Formula, Symmetry, Method, Result
monoclinic PdCuAg, "C2/m, monoclinic", r²SCAN, nearest-neighbour spacing d(Cu–Cu) 2.56 Å; nearest-neighbour bond length d(Pd–Cu) 2.60 Å; nearest-neighbour bond length d(Cu–Ag) 2.69 Å
Na3Dy2YTe6, C2/m, r²SCAN+rVV10, nearest-neighbour bond length d(Dy–Te) 3.08 Å; nearest-neighbour bond length d(Y–Te) 3.08 Å; nearest-neighbour bond length d(Na–Te) 3.20 Å
LiSr2OsN4, P21/m, r²SCAN, nearest-neighbour bond length d(Os–N) 1.81 Å; nearest-neighbour bond length d(Li–N) 1.98 Å; nearest-neighbour bond length d(Sr–N) 2.61 Å
Sr2Mg3Au6, R-3c, r²SCAN, nearest-neighbour bond length d(Mg–Au) 2.68 Å; nearest-neighbour bond length d(Sr–Au) 3.30 Å
PbYIO6, P-31c, r²SCAN, nearest-neighbour bond length d(I–O) 1.89 Å; nearest-neighbour bond length d(Y–O) 2.27 Å; nearest-neighbour bond length d(Pb–O) 2.57 Å
monoclinic La3Ag3Zn, "C2/m, monoclinic", r²SCAN, nearest-neighbour bond length d(Ag–Zn) 2.63 Å; nearest-neighbour spacing d(Ag–Ag) 2.85 Å; nearest-neighbour bond length d(La–Ag) 3.15 Å; nearest-neighbour bond length d(La–Zn) 3.18 Å
Ni3Cu2, R-3m, r²SCAN, nearest-neighbour spacing d(Ni–Ni) 2.44 Å; nearest-neighbour spacing d(Cu–Cu) 2.48 Å
monoclinic SbSe6IF6, "P2/c, monoclinic", r²SCAN+rVV10, nearest-neighbour bond length d(Sb–F) 1.89 Å; nearest-neighbour spacing d(Se–Se) 2.31 Å; nearest-neighbour bond length d(Se–I) 2.74 Å